Simulation summary

rev-vdW-DF2 run on surface reaction Al(CH3)3F_ads → Al(CH3)3_ads + F_ads on single-crystal Mo(111) (remark: this method missed its lab check; the saddle is mainly another motion than the bond's breaking) finished: forward activation barrier from the adsorbed reactant = 0.16 eV
optB88-vdW//rev-vdW-DF2 run on reaction SiCl2I(a) → SiCl2(a) + I(a) on IrSi(011), Si termination, b < a < c axis convention (remark: the same calculation in rev-vdW-DF2 missed its lab check) finished: forward activation barrier from the adsorbed reactant = 0.24 eV
r2SCAN+rVV10//rev-vdW-DF2 run on surface reaction HCN_ads → CN_ads + H_ads on single-crystal Ru(10-11) (remark: the same calculation in rev-vdW-DF2 missed its lab check) finished: forward activation barrier from the adsorbed reactant = 0.43 eV, energy of the activated complex relative to the reactant in the gas phase = -2.24 eV
RPBE//rev-vdW-DF2 run on scission of surface-bound CCHCHCHCCHO into surface-bound CCHCHCHC and HCO on Ir(211) finished: forward activation barrier from the adsorbed reactant = 0.17 eV
r2SCAN+rVV10//rev-vdW-DF2 run on reaction Rh(cod)(Cp)* → Rh(cod)* + (Cp)* on Rh(111) precovered with 10.2 H per nm², 1.57 nm² cell, cod: 1,5-cyclooctadiene (remark: the same calculation in rev-vdW-DF2 missed its lab check on clean surfaces' barriers; the saddle is mainly another motion than the bond's breaking; the slab's lower magnetic state isn't used) finished: forward activation barrier from the adsorbed reactant = 0.79 eV
optB88-vdW//rev-vdW-DF2 run on Rh(CH3)(CO)2(a) → Rh(CO)2(a) + CH3(a), RhAl(110), Al/Rh termination (remark: the same calculation in rev-vdW-DF2 missed its lab check) finished: forward activation barrier from the adsorbed reactant = 0.52 eV
optB88-vdW//rev-vdW-DF2 run on the reaction CH3NH2* → CH3NH* + H* on Si-terminated C49-TiSi2(021) (axes a < c < b) (remark: the same calculation in rev-vdW-DF2 missed its lab check) finished: forward activation barrier from the adsorbed reactant = 0.63 eV, energy of the activated complex relative to the reactant in the gas phase = -0.37 eV